Simulation summary

crystal, space group, case, method, remark, result
trimethylsilylated α-cristobalite SiO2(101) with 2.4 OSiMe3 and 2.4 OH per nm², -, "etch step (*O)Si(CH3)3 + SF4(g) → (*O)SiF(CH3)2 + CH3(SF3)(g) (SF4 replacing CH3), cell area 1.63 nm²", ωB97M-V//r2SCAN+rVV10, r2SCAN+rVV10 missed its lab check on barriers; a lower path may exist, "E(TS) − E(adsorbed state) 2.33 eV; ΔETS (relative to the separated reactants) 2.00 eV; reverse barrier from the adsorbed products 4.55 eV; effective activation energy Ea,eff (largest uphill climb from any state to a later one, desorption included) 2.33 eV"
Ni at the Σ3 (111)[1-10] symmetric tilt grain boundary in bcc Mo, -, "most stable site, one solute atom per 0.69 nm²", DFT (r2SCAN), -, nearest Mo neighbour distance from the Ni solute 2.40 Å; Bader partial charge of the Ni impurity atom -0.77 e; V_Vor(Ni solute) 14.2 Å^3
non-crystalline InGaZnO4, -, "O atom (bonded to 2 In, 1 Ga and 1 Zn; 3.21 Å from the defect) at an O vacancy (charge 0; the missing O was bonded to 1 In, 1 Ga and 1 Zn; nearest metals In at 1.8 Å, Zn at 1.9 Å, Ga at 2.3 Å, In at 2.9 Å and In at 3.5 Å)", DFT (r2SCAN), such values missed their lab check; a learned potential made the glass, ¹⁷O quadrupolar coupling constant C_Q -2.69 MHz; asymmetry parameter of the nuclear quadrupole interaction 0.26
reaction Ru(C6H6)(chd)* → Ru(chd)* + C6H6* on Ru(0001) precovered with 1.3 chd per nm², -, "1.59 nm² cell, chd: 1,3-cyclohexadiene", optB88-vdW//rev-vdW-DF2, "the same calculation in rev-vdW-DF2 missed its lab check on clean surfaces' barriers; the search may have missed a lower arrangement of the layer; the path may rise further; only an estimate, as no saddle converged", "forward barrier Ea,fwd, referenced to the adsorbed reactant 0.98 eV"
wurtzite ZnO, P63mc, "N on O's site next to a vacancy of Zn, charge -2, spin 1/2, about Cs symmetry, nucleus: Zn with 1 N at 1.91 Å and 3 O at 1.96 to 2.03 Å, 1.91 Å from the atom with the most spin", hybrid DFT (HSE06), the isotropic part lacks core polarization, a_iso(⁶⁷Zn) -31.1 MHz; axial hyperfine parameter b(⁶⁷Zn) (where A∥ = a + 2b) 2.75 MHz
*HCO → *CH + *O on Rh(111) predosed with carbon to 4.0 atoms nm⁻², -, A = 1.01 nm², rev-vdW-DF2, not checked against measurements, "energy change of the surface reaction, each species adsorbed on its own 0.00 eV"
Al2O3/In0.5Ga0.5As(001) with the substrate ending in a cation plane, -, "Ga atom (bonded to 1 H at 1.57 Å, 1 O at 1.86 Å and 2 As at 2.48 to 2.59 Å; 0.5 Å into the In0.5Ga0.5As from the interface) in a stack", hybrid DFT (HSE06), one small model of the interface; the alloy is an ordered stand-in, ground-state Ga partial charge from intrinsic atomic orbitals 0.48 e
"amorphous multicomponent oxide with In, Ga and Zn cations in a mole ratio of 3:1:2", -, "In atom (bonded to 6 O; 3.22 Å from the defect) at an O vacancy holding one H (charge -1; as H on metal; the missing O was bonded to 3 In and 1 Zn; nearest metals In at 1.7 Å, In at 2.1 Å, In at 2.5 Å, In at 2.7 Å and Zn at 3.7 Å)", HSE06 on r2SCAN geometries, "such values missed their lab check, which had only other elements; a learned potential made the glass; it may ionize in a larger cell; metals trap two of the electrons, and in HSE06 such forms are almost never as stable as charge +1", C_Q(¹¹⁵In) 182 MHz
solid Si6O7Cl10 (SMILES Cl[Si]1(Cl)O[Si](Cl)(Cl)O[Si]2(Cl)O[Si](Cl)(Cl)O[Si](Cl)(Cl)O[Si](Cl)(O1)O2), -, "molecular solid, space group: P21/m, formula units per primitive cell: 2", rev-vdW-DF2, this method missed its lab check on differences between like compounds; this functional's sublimation energies depend on the pseudopotentials, sublimation energy excluding zero-point and thermal contributions 143.5 kJ mol⁻¹; approximate solid-to-gas enthalpy change at 298 K (static energy change − 2RT) 138.5 kJ mol⁻¹; crystal dissociation energy into unrelaxed monomers 149.7 kJ mol⁻¹; intramolecular energy change on going from the crystal conformation to the relaxed gas-phase conformation -6.2 kJ mol⁻¹
"hydroxylated monoclinic HfO2(-111) surface (2.3 terminal OH/nm², 2.3 bridging OH/nm²)", -, "O atom (in C2H7HfO3; bonded to C and Hf, and to Hf of the surface; one of 2 alike) of the adsorbed product of the step O-Hf(OMe)3* + H2O → O-Hf(OH)(OMe)2* + MeOH (earlier: Hf(OMe)4 monomer binds at O-H and loses OMe as MeOH), at a coverage of 0.76/nm²", PBEsol ΔSCF on r2SCAN+rVV10 geometries, "its lab check passed, but had no case like this; the product may have lower forms", O 1s core-electron binding energy (CEBE) from the adsorbate-free substrate's vacuum level on a scale anchored to one measured line 537.02 eV; O 1s binding energy shift relative to the substrate peak 1.67 eV
"Si(100)-(2×1), with one H on each dimer atom", -, "gain peak (mostly the symmetric C-H stretch of CH3 bonded to O) in the infrared difference spectrum (after less before, reacting groups only, field normal to the surface, 20 cm-1 line width) of the step Si-H* + Si(nPr)(OMe)3 → Si-Si(nPr)(OMe)2* + MeOH, 1.2 nm² cell", r2SCAN+rVV10, the product may have lower forms, harmonic wavenumber 2986 cm^-1
gaseous CH2NH2, -, name: aminomethyl radical, binary-encounter-Bethe (BEB) theory on Hartree-Fock orbitals with an ωB97M-V threshold, not checked against measurements, electron energy E_max at peak ionization cross section 75 eV
diamond-cubic Ge, Fd-3m, "Al on Ge's site, charge -1", hybrid DFT (HSE06), -, d(Al–Ge) for the 4 closest Ge atoms 2.45 Å; Al–Ge stretching force constant for the 4 nearest Ge neighbors 7.3 eV/Å²
diffusion of the Ni self-interstitial in bulk MnP-type NiSi, -, -, DFT (r2SCAN), not checked against measurements; a path might leave an antisite behind, barrier to migration 2.06 eV
interstitial H at the (112)[1-10] symmetric tilt grain boundary in C11b MoSi2, -, one solute atom per 0.82 nm², DFT (PBEsol), not checked against measurements, "Rice-Wang embrittlement energy per solute atom, signed negative for embrittlers and positive for cohesion enhancers, solute at its lowest-energy site on either fracture surface -0.43 eV"
gaseous YCl3(NCMe), -, name: (acetonitrile)trichloroyttrium, ωB97M-V//ωB97X-D3(BJ), -, C 2p contribution to the orbital occupied by the extra electron at the optimized anion geometry 36 %; N 2p contribution to the orbital occupied by the extra electron at the optimized anion geometry 33 %; C 2s contribution to the orbital occupied by the extra electron at the optimized anion geometry 11 %; Y 4d contribution to the orbital occupied by the extra electron at the optimized anion geometry 6 %; H 1s contribution to the orbital occupied by the extra electron at the optimized anion geometry 4 %; residual weight of the relaxed anion's extra-electron orbital after projecting out the occupied free-atom shells 8 %